Calculated properties

## the gas-phase protolysis Cu(Me-amd) + N2H4 → Cu(NH2NH) + HMe-amd, HMe-amd: N,N'-dimethylacetamidine, Me-amd: N,N'-dimethylacetamidinate
transition-state theory with Eckart tunneling on ωB97M-V//ωB97X-D3(BJ) results
remark: this method missed its lab check on rates; in ωB97M-V at 300 °C it's limited by the products' separation, so only an upper bound; overstated, as the saddle lies below the reactants; the pair may be trapped as a complex
log10 k at 100 °C (high-pressure limit, k in cm³ molecule⁻¹ s⁻¹): -18.3
log10 k at 200 °C (high-pressure limit, k in cm³ molecule⁻¹ s⁻¹): -16.1
log10 k at 300 °C (high-pressure limit, k in cm³ molecule⁻¹ s⁻¹): -14.7
log10 k at 400 °C (high-pressure limit, k in cm³ molecule⁻¹ s⁻¹): -13.7

## F⁻ formation from gaseous CFClBrI by electron-induced ion-pair dissociation, leaving CClBrI⁺
r²SCAN-D4//ωB97X-D3(BJ) results
remark: not checked against measurements
thermodynamic energy threshold E_thr at 0 K: 8.70 eV

## amorphous HfF4, reaction Hf* + 4 F* + 4 Al(CH3)3(g) → Hf vacancy + Hf(CH3)4(g) + 4 AlF(CH3)2(g) at a top Hf atom (originally bonded to 6 F), 1.39 nm² cell
r²SCAN+rVV10 results
remark: this method missed its lab check on which materials etch; one site of one small amorphous model
total reaction energy per atom removed: 4.17 eV

## a free-standing (001) film of 6 cation layers cut from brookite (Pbca) TiO2, indexed on a 9.2 × 5.4 × 5.1 Å cell, with 2 HF taken up on each face per 50 Å² cell
one-shot HSE06 on r²SCAN+rVV10 orbitals and geometries results
remark: not checked against measurements; these methods wrongly put other TiO2 phases below rutile
energy above the bulk rutile polymorph (P42/mnm) plus free HF at 0 K: -31.5 meV per cation
bulk energy difference ΔE (parent crystal minus P42/mnm rutile): -42.7 meV per cation

## atomic H adsorbed on bare Ir(111), coverage 0.98 per nm²
r²SCAN+rVV10 results
adsorbate charge state from Bader charge analysis (net charge, electron gain negative): -0.06 e
work function change upon adsorption: -0.02 eV
modulus of the adsorbate's Hirshfeld-projected spin magnetic moment: 0.00 Bohr magnetons

## rhombohedral LaAlO3 (R-3c, No. 167), vacancy-H pair (V_La–H_i), charge -2, atom: O with 1 H at 0.97 Å, 2 Al at 1.99 Å and 3 La at 2.72 to 3.13 Å, 1.0 Å from the defect
HSE06 ΔSCF on r²SCAN geometries results
remark: such values missed their lab check
O 1s core-level shift relative to the perfect crystal: 2.23 eV

## h-BN, Ti in an interstitial position
HSE06 hybrid DFT results
remark: a lower state may be missing; this method missed its lab check
maximum stable charge state: 2 e
lowest thermodynamically stable charge state: -1 e

## hexagonal La2O3, vacancy-assisted diffusion of substitutional Sn on La sites, path: the lowest for long-range travel within one plane, charge -2
DFT (PBEsol) results
remark: a rival form or path lies close; depends on the cell's size; not checked against measurements
volume of migration, defined as +∂Em/∂p: 15.3 Å^3
strain derivative of the migration barrier for biaxial strain in the (001) plane (tensile positive): -60 meV/%
lowest (signed) strain coefficient of the migration energy among orientations, under uniaxial tension along [100]: -70 meV/%
max. dE_m/dε over orientations (uniaxial stress ∥ [100], tensile ε > 0): 97 meV/%

## a free-standing (111) film of 5 cation layers cut from polar orthorhombic (Pca21) Hf0.5Zr0.5O2, polar axis c, Hf and Zr in alternate planes, with 1 × (O replaced by 2 F) on each face per 45 Å² cell
r²SCAN+rVV10 results
remark: not checked against measurements
mean Bader charge of the cations in cation layer 1 from the face the polarization points toward: 2.67 e
mean Bader charge of the cations in cation layer 2 from the face the polarization points toward: 2.67 e
mean Bader charge of the cations in cation layer 3 from the face the polarization points toward: 2.67 e
mean Bader charge of the cations in cation layer 4 from the face the polarization points toward: 2.68 e
mean Bader charge of the cations in cation layer 5 from the face the polarization points toward: 2.68 e

## wurtzite GaN (P6_3mc, No. 186), Al-N pair (Al_Ga–N_i), charge -1, C1 symmetry, local vibrational mode: the 3rd highest of 8, mostly of atoms other than the defect's N and Al
r2SCAN meta-GGA results
remark: may lie within the host's longitudinal optical band
harm. freq.: 762 cm-1

## ZrO2:Ce (6.25 cat%) in the monoclinic P21/c phase, fully relaxed Zr30Ce2O64 supercell, one special quasi-random structure
r2SCAN meta-GGA results
remark: not checked against measurements
calculated bandgap energy (counting any defect levels): 2.43 eV

## gas-phase reaction MoHI3 → MoI2 + HI
r²SCAN-D4//PBE0-D3(BJ) results
remark: not checked against measurements
enthalpy change of the reaction at 298 K: 212.8 kJ mol⁻¹

## 4H-SiC (P6_3mc, No. 186), P-vacancy pair (P_C–V_Si), most stable configuration of each charge state
r2SCAN meta-GGA results
remark: not checked against measurements
lowest eigenvalue of the elastic dipole tensor in charge state -3, with the Fermi level at the VBM (positive for lattice expansion): 13.0 eV
intermediate principal value of the elastic dipole tensor (positive = expansive) for charge state -3, Fermi level at the VBM: 14.7 eV
maximum eigenvalue of the elastic dipole tensor Pij for q = -3 and EF = E_VBM (positive = expansive): 14.7 eV

## clean TiN(100), tetrakis(dimethylamido)zirconium adsorbed on a full inhibitor layer of butanethiol (bound by BuSH → C4H9S* + ½ H2; 5.6 per nm²), less one molecule per cell,, surface cell area 1.78 nm², p = 10 Pa
transition-state theory on r²SCAN+rVV10 results
remark: not checked against measurements; its electronic state is in doubt; the reference layer relaxed to a lower form; with estimated vibrations
log10(equilibrium coverage) of the molecularly adsorbed species at 250 °C, as a fraction of sites and with reactions neglected: -9.8

## the aqueous cleavage of the Si-C bond of Si(OH)3-CH=CH2 (a cluster model of a low-k film, as made or after a plasma) by HF2⁻, 3 further explicit waters, etchant at 1 mol/L, associative path
LC-ωPBE-D3(BJ)/SMD//B3LYP-D4 results
remark: this method missed its lab check
overall free-energy barrier ΔG‡ (25 °C, largest climb from the reactants or any earlier minimum): 129.7 kJ mol⁻¹
log10(k_Eyring/s⁻¹) per bond at 25 °C with 1 mol/L etchant: -9.9

## intermediate minimum on the potential energy surface for the gas-phase ligand exchange TiI4 + BH3 → TiHI3 + BH2I, singlet, both breaking and forming bonds present
PBE0-D3(BJ)//ωB97X-D3(BJ) results
remark: not checked against measurements
enthalpy minus the summed enthalpies of the isolated reactants, all at 298 K: -88.9 kJ mol⁻¹

## Al-terminated RuAl(100) surface with adsorbed Al(CH3CH(CH2)CH3)Cl
rev-vdW-DF2 results
shortest adsorbate-to-substrate Al–Ru bond distance: 2.42 angstrom
shortest adsorbate-surface Al-Al bond length: 2.79 angstrom
shortest adsorbate-to-substrate Cl–Al bond distance: 2.45 angstrom
d_Al–C of the adsorbed species: 1.98 angstrom
internal C-C bond length of the adsorbate: 1.53 angstrom
d_Al–Cl of the adsorbed species: 2.32 angstrom

## Zr–Pb pair (neutral atoms, isolated), lowest potential curve found, separated-atom asymptote set to zero
scalar-relativistic Hartree-Fock results
remark: not checked against measurements; lacks spin-orbit coupling, which matters here
interatomic potential at 1.8 Å: 14.45 eV
interatomic potential at 2 Å: 6.873 eV
interatomic potential at 2.2 Å: 2.803 eV
interatomic potential at 2.4 Å: 0.535 eV
interatomic potential at 2.6 Å: -0.578 eV

## α-cristobalite SiO2(101) with 4.9 Q³ silanols/nm², Al atom (in C12H31AlN3; bonded to 3 N, and to O of the surface) of reacted Al(NEt2)3 (turned into C12H31AlN3 (with H from the slab, on O)), 0.61 nm⁻² coverage
r²SCAN+rVV10 results
remark: other products may be lower
Al-N bond length (min): 1.80 angstrom
length of the longest aluminum–nitrogen bond: 2.03 angstrom
bond length between adsorbate Al and surface O: 1.75 angstrom
Δz above the uppermost heavy atom of the adsorbate-free surface: 1.4 angstrom

## BH3* + Cl* → BH2* + HCl* on Mo(321)
RPBE//rev-vdW-DF2 results
remark: not checked against measurements
ΔEr (each adsorbed species calculated separately): 2.08 eV

## bare Cu2O(111), ordered monolayer of the thiol C12H10S (R-SH → RS* + H*, R = biphenyl-4-yl, H* on a surface anion), 3.23 molecules per nm², 1 per cell
BEEF-vdW on rev-vdW-DF2 geometries results
remark: this kind of calculation missed its lab check; such changes were mostly too negative; a non-stoichiometric surface may be more stable; includes a rearrangement of the surface
work function change upon coating (vacuum level shift, no band bending): -1.13 eV

## bare Ru(0001), C atom (bonded to 2 H, N and C; one of 2 alike) of intact adsorbed trimethyl(pyrrolidino)silane, coverage 0.99 per nm²
RPBE ΔSCF on r²SCAN+rVV10 geometries results
remark: not checked against measurements
core-level C 1s binding-energy shift (relative to C bonded to 2 H, N and C in gaseous SiMe3(NC4H8), after adding the adsorbate-free surface's work function): -0.54 eV

## dangling bond of N3≡Si• type near the Si3N4 interface with both polar faces of GaN, 1.0 Å into the amorphous Si3N4 from interface 2, the N face, (000-1), of GaN against Si3N4, total charge 0, reaction: Si-H + H2O → Si-OH + H2
HISS + transition-state theory with a kT/h prefactor results
remark: one path at one site in one model; not checked against measurements
base-10 logarithm of the zero-point-corrected forward rate in s⁻¹ at 125 °C: -10.7
base-10 logarithm of the zero-point-corrected forward rate in s⁻¹ at 400 °C: -0.8
base-10 logarithm of the reverse rate constant (s⁻¹) including zero-point energy at 125 °C: -7.8
base-10 logarithm of the reverse rate constant (s⁻¹) including zero-point energy at 400 °C: 0.9

## amorphous InGaZnO4 (cooled at 270 K/ps), O atom (bonded to 1 In, 1 Ga and 1 Zn; to 2 In, 1 Ga and 1 Zn without the defect; 1.85 Å from the defect) at interstitial H (charge -1; as a hydroxyl; nearest metals Zn at 2.3 Å, In at 2.5 Å, In at 2.6 Å, In at 2.7 Å and In at 2.9 Å)
r2SCAN meta-GGA results
remark: such values missed their lab check; a learned potential made the glass; metals trap two of the electrons, and in HSE06 such forms are almost never as stable as charge +1
C_Q(¹⁷O): 4.38 MHz
quadrupole asymmetry parameter η: 0.68

## gas-phase electron-impact dissociative ionization e + H2SO4 → HOSO3⁺ + H + 2e, parent molecule: sulfuric acid
B2GP-PLYP-D3(BJ)//ωB97X-D3(BJ) results
remark: not checked against measurements
thermodynamic energy threshold E_thr at 0 K: 16.42 eV

## gas-phase reaction GeF3Cl → GeF2Cl + F
ωB97M(2)//PBE0-D3(BJ) results
bond dissociation energy at 298 K (as an enthalpy): 513.8 kJ mol⁻¹

## bare Cu(111), ordered monolayer of the phosphonic acid C10H6F17O3P (R-PO(OH)2 → RPO3* + H2, R = 1H,1H,2H,2H-perfluorodecyl), 3.04 molecules per nm², 1 per cell
BEEF-vdW on rev-vdW-DF2 geometries results
remark: not checked against measurements
per-molecule reaction energy ΔEr (from the uncoated surface and gaseous reactant, ΔEr < 0 favorable): -1.07 eV
bare-surface work function Φ0: 4.98 eV

## Sr-substituted m-phase Hf0.5Zr0.5O2 (P21/c) with a Sr cation fraction of 3.12% and a compensating O-vacancy fraction of 1.56%, epitaxial constraint: polar phase (001), biaxial strain -2%, orientation of lowest energy for this phase, 1 SQS, Zr16Hf15SrO63
r²SCAN+rVV10 results
remark: not checked against measurements
mean static dielectric constant at fixed strain: 17.8
static κ normal to the film at fixed strain, long axis out-of-plane, 2-fold axis in-plane: 15.5
mean high-frequency relative permittivity: 4.72
smallest principal component of the clamped static dielectric tensor: 15.1
middle principal static relative permittivity at fixed strain: 18.8
largest principal static dielectric constant at fixed strain: 19.5

## Al3Y (P63/mmc), Al vacancy
PBEsol + dilute-defect thermodynamics results
remark: not checked against measurements
effective E_f of the defect in stoichiometric material at low T: 1.56 eV

## amorphous 3:1:2 indium-gallium-zinc oxide, In atom (bonded to 6 O at 2.09 to 2.63 Å), defect-free, melt-quenched sample 4
HSE06 on r²SCAN geometries results
remark: such values missed their lab check, which had only other elements; a learned potential made the glass
quadrupole coupling constant C_Q of ¹¹⁵In: 310 MHz

## cubic rocksalt (B1) GaN doped with titanium on 12.5% of the cation sites, charge-balanced by vacancies on 4.17% of the cation sites, fully relaxed Ga40Ti6N48 supercell, one special quasi-random structure
r²SCAN+rVV10 results
remark: not checked against measurements
unit-cell parameter a: 4.216 angstrom

## an O vacancy near the interface of amorphous Al2O3 on amorphous InGa3Zn2O8, 4.2 Å into the amorphous Al2O3 from interface 1, at a site bonded to 4 Al, Fermi level at the VBM of amorphous InGa3Zn2O8, against O2 molecules
r2SCAN meta-GGA results
remark: one site in one model; a lower structure may be missing; not checked against measurements
formation energy of the +2 charge state: 1.03 eV